Calculated properties

Formula  Symmetry  Theory  Shear modulus [GPa]  Elastic modulus (E) [GPa]
RbVO2F  Pmm2, #25  r2SCAN+rVV10  28.7  75
RuPd2Be2  I4/mmm, #139  r²SCAN  64  172